Calculated properties

amorphous InGaZnO4, In atom (bonded to 5 O; 3.42 Å from the defect) at an O vacancy (charge +2; the missing O was bonded to 1 In, 1 Ga and 1 Zn; nearest metals Zn at 2.3 Å, In at 2.6 Å, Ga at 2.7 Å, Zn at 3.2 Å and In at 3.4 Å) by DFT (r2SCAN) (remark: not checked against measurements; a learned potential made the glass; without the cell's charged background, about 0.2 eV higher per unit of positive charge; with the core hole its sign may differ) -> initial-state In 1s binding-energy shift (relative to its element's mean in the defect-free film) 0.05 eV, initial-state In 1s binding-energy shift (relative to the same atom without the defect) 0.16 eV
amorphous In2O3, In atom (bonded to 5 O; 2.79 Å from the defect) at interstitial H (charge -1; as H on metal; nearest metals In at 1.8 Å, In at 2.2 Å, In at 2.8 Å, In at 3.4 Å and In at 3.5 Å) by DFT (r2SCAN) (remark: not checked against measurements; a learned potential made the glass; usually not the lowest form at this charge; without the cell's charged background, about 0.2 eV higher per unit of positive charge; with the core hole its sign may differ) -> initial-state In 1s binding-energy shift (relative to its element's mean in the defect-free film) -0.17 eV, initial-state In 1s binding-energy shift (relative to the same atom without the defect) 0.10 eV
amorphous indium gallium oxide with an atomic In:Ga ratio of 3:1, In atom (with a share of the trapped electrons; neighbours O at 2.08, 2.11, 2.29 and 2.32 Å; nearest metal In at 2.84 Å; 2.73 Å from the defect) at interstitial H (charge -1; as a hydroxyl; nearest metals In at 2.6 Å, In at 2.6 Å, In at 2.7 Å, Ga at 2.8 Å and Ga at 2.9 Å) by DFT (r2SCAN) (remark: not checked against measurements; a learned potential made the glass; it may ionize in a larger cell; metals trap two of the electrons, and in HSE06 such forms are almost never as stable as charge +1; without the cell's charged background, about 0.2 eV higher per unit of positive charge; with the core hole its sign may differ) -> initial-state In 1s binding-energy shift (relative to its element's mean in the defect-free film) 0.53 eV, initial-state In 1s binding-energy shift (relative to the same atom without the defect) 0.36 eV
amorphous In-Ga-Zn oxide (In:Ga:Zn = 3:1:2), In atom (with a share of the trapped electrons; neighbours O at 2.16, 2.16, 2.21, 2.29 and 2.29 Å; nearest metal In at 2.96 Å; 1.89 Å from the defect) at an O vacancy (charge 0; the missing O was bonded to 2 In and 1 Ga; nearest metals In at 1.7 Å, In at 1.9 Å, Ga at 2.3 Å, In at 3.3 Å and In at 3.7 Å) by DFT (r2SCAN) (remark: not checked against measurements; a learned potential made the glass; it may ionize in a larger cell; with the core hole its sign may differ) -> initial-state In 1s binding-energy shift (relative to its element's mean in the defect-free film) -0.20 eV, initial-state In 1s binding-energy shift (relative to the same atom without the defect) 0.31 eV
amorphous In-Ga-Zn-O (In:Ga:Zn = 5:1:3), In atom (with a share of the trapped electrons; neighbours O at 2.07, 2.22, 2.23, 2.36 and 2.42 Å; nearest metal In at 3.01 Å; 2.06 Å from the defect) at an O vacancy (charge 0; the missing O was bonded to 4 In; nearest metals In at 1.7 Å, In at 1.9 Å, In at 2.1 Å, In at 2.6 Å and Zn at 3.2 Å) by DFT (r2SCAN) (remark: not checked against measurements; a learned potential made the glass; it may ionize in a larger cell; with the core hole its sign may differ) -> initial-state In 1s binding-energy shift (relative to its element's mean in the defect-free film) 0.36 eV, initial-state In 1s binding-energy shift (relative to the same atom without the defect) 0.43 eV
amorphous In-Ga-Zn-O (In:Ga:Zn = 2:1:1), In atom (with a share of the trapped electrons; neighbours O at 2.17, 2.18 and 2.44 Å; H at 2.10 Å; nearest metal In at 3.03 Å; 1.89 Å from the defect) at an O vacancy holding one H (charge -1; as H on metal; the missing O was bonded to 2 In and 1 Ga; nearest metals In at 1.9 Å, Ga at 2.1 Å, In at 2.3 Å, Zn at 2.7 Å and Zn at 3.2 Å) by DFT (r2SCAN) (remark: not checked against measurements; a learned potential made the glass; it may ionize in a larger cell; metals trap two of the electrons, and in HSE06 such forms are almost never as stable as charge +1; without the cell's charged background, about 0.2 eV higher per unit of positive charge; with the core hole its sign may differ) -> initial-state In 1s binding-energy shift (relative to its element's mean in the defect-free film) 0.43 eV, initial-state In 1s binding-energy shift (relative to the same atom without the defect) 0.14 eV